First-principles data

| formula | symmetry | system | theory | remark | result |
|---|---|---|---|---|---|
| orthorhombic Mg3IrCu | #63 | (001) surface plane, 8.9 Å thick layer | r²SCAN | - | work function 3.86 eV |
| rhombohedral CaPd4Ga2Al | #166 | (10-10) surface plane, 6.2 Å thick layer | HSEsol | doubtful: it includes the strain energy of another functional's geometry | surface energy 1.42 J/m² |
| ZrV2WC2 | Pmma | - | MACE-MPA-0 (machine-learned potential) | - | volume 12.5 Å³ per atom |
| MnRuCoGa | F-43m | neutral Co-on-Mn antisite, 32-atom cell | r2SCAN+rVV10 | - | density of states within about 0.4 eV of the Fermi level 0.838 states/eV per atom; spin polarisation near the Fermi level 41.92 %; net spin moment of the cell 28.39 μB; largest spin moment on one atom 3.084 μB |
| BaSbSe2F | P21/c | sheet, 2 layers | r2SCAN+D3(BJ) | - | electron effective mass 0.28 electron masses |
| hexagonal Y3PtAu2In3 | #189 | (10-10) surface plane, 13.3 Å thick layer | vdW-DF3-opt1 | - | work function 3.71 eV |
| cubic Fe2AlGe | #221 | gallium dopant on a germanium site (site 1 of 2), on 1 of 8 sublattice sites | r2SCAN+rVV10 | doubtful: the cells may be in different spin or electronic states, so their differences needn't come from the stated change | substitution energy -0.36 eV |
| orthorhombic La2Ni2Au | #65 | - | MACE-MPA-0 (machine-learned potential) | - | formation energy -0.55 eV per atom |
| Mn2Zn5 | - | slab cut parallel to the (001) plane, ~10 Å slab cut parallel to {11-23} of the hexagonal parent structure, with Ni occupying the outermost Mn sites | GGA-PBEsol | - | mean distance to the nearest neighbour 2.480 Å; height between the outermost atoms 9.371 Å; distance from a replaced site to the nearest atom of the rest of the film 2.351 Å |
| monoclinic Y2O3 | - | gadolinium dopant on an yttrium site (site 2 of 3), on 1 of 18 sublattice sites | GGA-PBEsol | - | lattice constant a 13.84 Å; lattice constant b 3.475 Å; lattice constant c 8.567 Å; mean distance from the doped site to its 7 nearest neighbours 2.368 Å; change in volume per atom 0.290 % |
| monoclinic InAl5N3As3 | #8 | - | TASK | - | calculated widest gap near the Fermi level 0.676 eV; calculated gap between filled and empty levels 0.676 eV |
| tetragonal BaCaTe4 | #125 | (100) surface plane, 6.9 Å thick layer | HSE | - | surface energy 0.34 J/m² |
| trigonal HfTe2 | #164 | neutral vacancy on the hafnium sublattice, 27-atom supercell at -2.4% equibiaxial strain parallel to (0001), Hf-rich growth conditions | optB88-vdW | doubtful: it includes the strain energy of another functional's geometry | formation energy 4.06 eV |
| orthorhombic RbH3O2 | #36 | sodium dopant on a rubidium site, on 1 of 6 sublattice sites | GGA-PBEsol | - | substitution energy 0.39 eV |
| monoclinic BaAgF6 | #12 | (010) surface plane, 3.8 Å thick layer | r²SCAN | - | surface energy 0.25 J/m² |
| In2GaP2Sb | Cm | Sn substituting for In (next to 3 P and 1 Sb), 1 in 12 | HSE | - | calculated widest gap near the Fermi level 0.454 eV; calculated gap between filled and empty levels 0.000 eV |